Calculated properties

[r²SCAN] diamond cubic Si (Fd-3m), Au on Si's site next to interstitial Li, net spin 1 μB at charge -1 and 0 μB at charge -2 (remark: one charge would lose its carrier to a band; such barriers missed their lab check, and real ones can be far lower): Marcus barrier for electron capture in charge state -1 = 0.16 eV